First-principles data

rhombohedral Cs2AuBr in #160 by SCAN+rVV10 -> electron effective mass 0.42 m_e
tetragonal MoPt8 in #139 by GFN1-xTB (tight binding) -> single-crystal elastic constant C44 21.24 GPa, ν_H 0.454, v_L (polycrystal) 3.331 km s⁻¹, v_t (polycrystal) 0.966 km s⁻¹, elastic-constant Debye temperature T_D 126.0 K
monoclinic MgGeO3 (magnesium metagermanate) in #11 by PET-OMat-S+D3(BJ) (machine-learned potential) -> total energy with respect to the R-3 structure 62.58 meV per atom
monoclinic Li2YSbSe4 in #10 by r²SCAN -> hole effective mass (harmonic mean over directions) 0.300 m_e, highest Gamma-point phonon wavenumber of the calculated cell 256.1 1/cm